First-principles data

Si0.5Ge0.5(001)-2×1:H (termination intact outside the reaction site), band of the antisymmetric deformation of GeH3 bonded to Si (4 modes per cell) at the reacting site after the step Ge2H6(g) → GeH3* + GeH3* (at the two atoms of one dimer (bare Si and bare Si)), cell area 2.5 nm² | r²SCAN+rVV10 (remark: the product may have lower forms) | ω_harm (intensity-weighted mean): 879 cm^-1 | ω_harm (D in place of H): 624 cm^-1
β-Si3N4 (space group P63/m), Hf on Si's site next to O on N's site, charge 0, spin 1/2, on the N site with 3 Si at a mean 1.73 Å, about Cs symmetry, nucleus: Si with 4 N at 1.68 to 1.76 Å, 2.95 Å from the atom with the most spin, mean of 2 alike | PBEsol on HSE06 geometries (remark: this charge is never the stable one; the isotropic part lacks core polarization) | isotropic HFCC of ²⁹Si: -9.50 MHz | anisotropic part b of the silicon-29 hyperfine interaction (where A∥ = a + 2b): -4.09 MHz
hydroxylated monoclinic HfO2(-111) surface (2.3 terminal OH/nm², 2.3 bridging OH/nm²), C atom (in C7H12HfNO; bonded to H, 2 C and Hf; one of 5 alike) of the adsorbed product of the step O-Hf(C5H5)(NMe2)2* + H2O → O-Hf(C5H5)(NMe2)(OH)* + HNMe2 (earlier: HfCp(NMe2)3 binds at O-H and loses NMe2 as HNMe2), adsorbed at an areal density of 0.76/nm² | HSE06 ΔSCF on r²SCAN+rVV10 geometries (remark: not checked against measurements; the product may have lower forms) | C 1s ΔBE relative to C bound to H, 2 C and Hf in gaseous CpHf[N(CH3)2]3: -0.03 eV
α-cristobalite SiO2(101) with a single-silanol density of 4.9 nm⁻², reaction O-SiHCl2* + N2O → O-SiCl2(OH)* + N2 (oxidant's insertion; following O-H* + SiHCl3 → O-SiHCl2* + HCl; the grafted Si is bonded to one O of the surface), 1.63 nm² supercell | r²SCAN+rVV10 | energy of the slab's highest occupied state with respect to vacuum prior to reaction: -8.08 eV | lowest unoccupied eigenvalue of the slab prior to the step (E_vac = 0): -1.37 eV | μz(TS) − μz(initial surface) per cell with z pointing out of the surface: -0.03 e Å | Hirshfeld partial charge of the reacting Si at the TS: 0.39 e
gaseous ZnMe(SiMe3), name: methyl(trimethylsilyl)zinc | binary-encounter-Bethe (BEB) theory on Hartree-Fock orbitals with an ωB97M-V threshold (remark: this method missed its lab check) | peak value of the total electron ionisation cross-section Q_ion: 18.4 Å²
4H-carborundum, vacancy–hydrogen defect pair (Va_{Si}–H_{i}), Si_h site, net magnetic moment 1 μB when the charge is 0 and 2 μB when it is -1 | DD-r²SCAN (remark: may be a broken-symmetry spin state; the spin is unsure; such values missed their lab check) | Franck–Condon energy EFC in final charge state 0, from the ground-state geometry of initial charge state -1: 0.28 eV | Huang–Rhys factor in charge state 0, starting from the geometry of charge state -1: 4.1 | energy of the effective phonon mode at charge 0, 1D configuration coordinate for the 0/-1 transition: 56 meV | Franck–Condon energy EFC in final charge state -1, from the ground-state geometry of initial charge state 0: 0.28 eV | Huang–Rhys factor in charge state -1, starting from the geometry of charge state 0: 4.1 | energy of the effective phonon mode at charge -1, 1D configuration coordinate for the 0/-1 transition: 56 meV
amorphous Ga-Zn oxide (Ga:Zn = 1:5), O atom (neighbours Ga at 1.80 Å (which has 4 O), Ga at 1.82 Å (4 O), Zn at 1.96 Å (4 O)), defect-free, quenched sample 1, 1 eV broadening, energy scale calibrated to ZnO's measured peak | r²SCAN with a full core hole (remark: such values missed their lab check; a learned potential made the glass) | onset energy of the oxygen K-edge NEXAFS spectrum at the 0.25 Mb level: 532.82 eV | E_centroid (O K-edge XAS, 528–548 eV): 538.76 eV | O K-edge absorption peak energy (single peak): 537.5 eV
Sn diffusion along the Σ11 (113)[1-10] symmetric tilt grain boundary in fcc Ir | r2SCAN (remark: this method missed its lab check) | migration energy of the substitutional tin–iridium vacancy complex along [1-10]: 1.99 eV | migration energy of the substitutional tin–iridium vacancy complex along [33-2]: 3.01 eV
molybdenum hemicarbide (space group Pbcn), oxygen interstitial migration | RPBE on rescaled r²SCAN geometries (remark: not checked against measurements; the lowest interstitial has a host atom off its site, which may take a high barrier to reach; in the undisturbed crystal it would dissolve less, bind to vacancies more strongly and perhaps move faster; reaching this path from the most stable site may cost more) | activation energy for migration along [001] neglecting zero-point energy: 0.83 eV | ZPE-corrected migration barrier in the [001] direction (ZPE from r2SCAN): 0.78 eV
MgO (space group Fm-3m), Na on Mg's site next to a vacancy of Mg, charge 0, spin 3/2, about Cs symmetry, nucleus: O with 5 Mg at 2.04 to 2.08 Å, 3.05 Å from the atom with the most spin, mean of 2 alike | DD-PBE0 on HSE06 geometries | ¹⁷O A_iso: -4.52 MHz | anisotropic ¹⁷O hyperfine coupling constant b (A∥ = a + 2b): -3.45 MHz | CQ(¹⁷O): -0.56 MHz | net spin within the atom's Voronoi cell: 0.079 electrons
gaseous MgH(NEt2), name: (diethylamido)hydridomagnesium | B2GP-PLYP-D3(BJ)//ωB97X-D3(BJ) (remark: not checked against measurements; the ion is at best metastable) | adiabatic EA: 0.07 eV | negative-ion vertical detachment energy: 0.84 eV
beta-gallia, calcium–lithium defect pair (Ca_{Ga}–Li_{Ga}), charge 0, spin 1/2, on the Ga site with 4 O at a mean 1.84 Å and the Ga site with 6 O at a mean 2.00 Å, about C1 symmetry, nucleus: Li with 4 O at 1.77 to 2.29 Å, part of the defect, 2.47 Å from the atom with the most spin | HSE06 | ⁷Li Fermi contact coupling A_iso: -1.36 MHz | anisotropic ⁷Li hyperfine constant b (A∥ = a + 2b): 2.24 MHz | ⁷Li quadrupolar coupling constant CQ: 0.39 MHz | asymmetry parameter of the electric-field-gradient (EFG) tensor: 0.50 | net spin within the atom's Voronoi cell: -0.001 electrons
non-crystalline Al2O3 carrying 7.2 OH per nm² of surface, N atom (bonded to 2 C and Hf; one of 3 alike) of intact adsorbed Hf(NEtMe)4, adsorbed at an areal density of 0.45/nm² | PBEsol ΔSCF on r²SCAN+rVV10 geometries (remark: its lab check passed, but had no case like this; one small patch, and a learned potential made the glass; the surface is metastable, as it has a lower form; at best metastable, as a reacted form is lower) | N 1s binding energy (referenced to the vacuum level of the adsorbate-free surface, calibrated to one measured line): 403.07 eV
gallium monophosphide (space group F-43m), Sb_Ga at the (111) CTB, rotational twin, charge state 0 | r²SCAN (VASP) | Bader charge of Sb at the site nearest the fault plane: 0.7 e | d_min(Sb–P) at the site closest to the fault plane: 2.643 Å | Sb off-site displacement (site nearest the fault plane): 0.05 Å | net atomic charge of Sb from Bader analysis, far from the fault: 0.8 e | distance from Sb to its nearest P neighbor in the bulk-like region far from the fault: 2.628 Å | off-center displacement of Sb far from the fault: 0.08 Å
gas-phase addition MoO2(acac)2 + BCl3 → MoO(BCl2O)(acac)2Cl, acac: acetylacetonate | transition-state theory with Eckart tunneling on ωB97M-V//ωB97X-D3(BJ) (remark: not checked against measurements; overstated, as the saddle lies below the reactants; may be far slower at low pressure) | log₁₀ reaction probability per collision (100 °C, high-pressure limit): -5.8 | log₁₀ reaction probability per collision (200 °C, high-pressure limit): -6.0 | log₁₀ reaction probability per collision (300 °C, high-pressure limit): -6.1 | log₁₀ reaction probability per collision (400 °C, high-pressure limit): -6.2
amorphous In-Ga-Zn oxide (In:Ga:Zn = 1:4:1), Ga atom (bonded to 6 O at 1.89 to 2.08 Å), defect-free, quenched sample 7 | r2SCAN (remark: such values missed their lab check; a learned potential made the glass; the sign means little, as η is near 1) | nuclear quadrupole coupling constant C_Q of ⁷¹Ga: -11.0 MHz | EFG tensor asymmetry: 0.96
F-43m AlP host with germanium incorporated at 1.56% of the phosphorus lattice positions (3.8×10²⁰ cm⁻³), ordered doping, neutral 3m-symmetry centers, lattice parameters constrained to those of the undoped r2SCAN crystal | r2SCAN (remark: not checked against measurements; another form is close in energy, and other methods may prefer it) | mean stress-free linear lattice strain: 0.095 % | solute lattice expansion coefficient (linear strain per solute number density): 2.49 Å3 | calculated bandgap shift caused solely by the dopants' lattice strain: 0.005 eV
Nb4N3 (space group I4/mmm), vacancy-mediated gallium diffusion, occupying the Nb lattice site, associated with a missing Nb atom | optB86b-vdW on r²SCAN geometries (remark: not checked against measurements; activation energies built on it missed their lab check) | migration barrier within the (001) plane: 3.56 eV | upper bound on the migration barrier for three-dimensional diffusion: 3.96 eV | highest saddle-point energy for solute jumps, relative to the most stable solute–vacancy pair: 1.59 eV
reaction Ni(CH2CHCH2)(Cp)* → Ni(cyclo[CCHCHCHCH])(CH2CHCH2)* + H* on Ni/Si-terminated NiSi(111) precovered with 1.9 (Cp) per nm², surface cell area 1.54 nm² | optB88-vdW//rev-vdW-DF2 (remark: the same calculation in rev-vdW-DF2 missed its lab check on clean surfaces' barriers; the clean surface's cell may differ in width; it binds differently on the clean surface) | ΔΔE_TS (covered − clean, each vs. gas phase): 0.04 eV
free-standing wurtzite (P6_3mc) GaN(10-10) slab with 6 cation layers, 1 Sc_Ga in a bare 2×1 cell of 33 Å², dopants in the first cation layer | r²SCAN+rVV10 (remark: not checked against measurements) | mean bond-vector displacement upon doping in cation plane 1 from the face nearest the dopants: 0.15 Å | mean bond-vector displacement upon doping in cation plane 2 from the face nearest the dopants: 0.02 Å | mean bond-vector displacement upon doping in cation plane 3 from the face nearest the dopants: 0.01 Å | mean bond-vector displacement upon doping in cation plane 4 from the face nearest the dopants: 0.00 Å | mean bond-vector displacement upon doping in cation plane 5 from the face nearest the dopants: 0.00 Å | mean bond-vector displacement upon doping in cation plane 6 from the face nearest the dopants: 0.00 Å
Ga-Zn-O in the amorphous phase (Ga:Zn at. ratio 2:1), O atom (bonded to 2 Ga and 1 Zn; to 2 Ga without the defect; 3.46 Å from the defect) at an O vacancy holding one H (charge -1; as H on metal; the missing O was bonded to 2 Ga and 1 Zn; nearest metals Ga at 1.8 Å, Ga at 1.9 Å, Ga at 3.1 Å, Ga at 3.1 Å and Zn at 3.3 Å) | HSE06 on r²SCAN geometries (remark: such values missed their lab check; a learned potential made the glass; metals trap two of the electrons) | ¹⁷O quadrupole coupling constant (C_Q): 5.94 MHz
V_Ga near the interface of SiO2 on polar Al0.25Ga0.75N surfaces, at 5.8 Å into Al0.25Ga0.75N off interface 1, the Al0.25Ga0.75N (0001) metal-polar face bordering SiO2, with bonds to 4 N | HSE06 (remark: one site in one model; a broken-symmetry spin state) | net spin moment, q = +1: 0.00 μB | minimum N–N distance across the vacancy (q = +1): 3.53 Å | largest Hirshfeld-projected spin on any one atom, an N atom, charge state +1: -0.76 μB
wurtzite AlN (space group P63mc), C on N's site next to a vacancy of Al, net spin 0 μB at charge +2 and 1 μB at charge +1 | HISS (remark: it has rearranged away from the named sites; the same atoms are lower as another defect; one charge is never the lowest (negative U); an unsure charge correction; such values missed their lab check) | Franck–Condon energy EFC in final charge state +2, from the ground-state geometry of initial charge state +1: 1.32 eV | Huang–Rhys factor in charge state +2, starting from the geometry of charge state +1: 17 | energy of the effective phonon mode at charge +2, 1D configuration coordinate for the +2/+1 transition: 75 meV | Franck–Condon energy EFC in final charge state +1, from the ground-state geometry of initial charge state +2: 1.24 eV | Huang–Rhys factor in charge state +1, starting from the geometry of charge state +2: 16 | energy of the effective phonon mode at charge +1, 1D configuration coordinate for the +2/+1 transition: 71 meV
amorphous In-Ga-Zn oxide (In:Ga:Zn = 1:1:4), O atom (bonded to 4 Zn; 2.53 Å from the defect) at an O vacancy with one H 4.2 Å away (charge -1; as H on metal; the missing O was bonded to 4 Zn; the metals nearest to the vacant site are Zn at 1.5 Å, Zn at 1.7 Å, In at 2.1 Å, Zn at 2.7 Å and Zn at 3.3 Å) | r2SCAN (remark: not checked against measurements; a learned potential made the glass; it may ionize in a larger cell; metals trap two of the electrons, and in HSE06 such forms are almost never as stable as charge +1; without the cell's charged background, about 0.2 eV higher per unit of positive charge; with the core hole its sign may differ) | initial-state chemical shift of the O 1s binding energy from its mean in the defect-free film: -0.24 eV | O 1s binding energy shift without final-state effects, relative to the same atom in the absence of the defect: -0.21 eV